Computed values

orthorhombic Ga5NAs4(100) slab (Imm2, No. 44), 3.8 Å film; BEEF-vdW (remark: doubtful: it includes the strain energy of another functional's geometry); surface energy 0.4 J/m2
rhombohedral In2GaAl3N6 (R3, No. 146), S_N (site 2 of 4), 1 in 24; r2SCAN; lattice constant a 5.688 Å; lattice constant c 16.17 Å; mean distance from the doped site to its 4 nearest neighbours 2.327 Å; change in volume per atom 2.947 %